Calculated properties

1. Ge3Te2O12 in P-6: HSE06 magnetic moment 0.00 μB/atom